Calculated properties

Task: estimate the DFT-r2SCAN result for LuGa(BO3)2 in R-3.
Answer: shear modulus μ 87 GPa and tensile modulus 227 GPa

Task: estimate the r2SCAN+rVV10 result for C5H9O2N in P21/c, No. 14.
Answer: shear modulus μ 10 GPa and tensile modulus 26 GPa

Q: What does r2SCAN+rVV10 give for Pd2HfIn in Fm-3m?
A: The shear modulus μ is 41 GPa and the tensile modulus is 114 GPa.

Q: What does DFT-r2SCAN give for Ni2GaS3 in Cc?
A: The shear modulus μ is 30 GPa and the tensile modulus is 80 GPa.

Task: estimate the r2SCAN+rVV10 result for N2 Tm3 in P-3m1, No. 164.
Answer: shear modulus μ 66 GPa and tensile modulus 167 GPa

Q: What does r2SCAN+U give for barium divanadate in P-1, No. 2?
A: The shear modulus μ is 21 GPa and the tensile modulus is 56 GPa.

Task: estimate the DFT-r2SCAN result for Cu2 Pr1 Si2 in I4/mmm, No. 139.
Answer: shear modulus μ 79 GPa and tensile modulus 194 GPa

Task: estimate the DFT-r2SCAN result for Pt5 Si1 Zn2 in Pbam, No. 55.
Answer: shear modulus μ 71 GPa and tensile modulus 191 GPa